Simulation summary

RPBE on r2SCAN geometries predicts that the recoil ejection of F from the surface of originally bare monoclinic HfO2(-111) to which HF has been added at 0.8 per nm² (1.31 nm² slab at 0 K, F launched along the outward normal from 0.81 Å below the top atom, 2 bonds to substrate Hf) (remark: not checked against measurements) has a frozen-atom removal energy (to take neutral F far away with every atom frozen) of 7.00 eV.
RPBE-D3//r2SCAN+rVV10 gives RuO4 adsorbate on F-modified α-cristobalite SiO2(101) (F: 4.9 nm⁻²) (molecularly adsorbed at 0.61 per nm²) (remark: not checked against measurements) an adsorption energy (negative if bound) of -0.35 eV.
r2SCAN+rVV10 predicts that acetic acid adsorbed on Si(111), with one OH on each top Si atom (molecularly adsorbed at 0.87 per nm²) (remark: not checked against measurements; an idealized termination) has an adsorption energy (negative if bound) of -0.84 eV.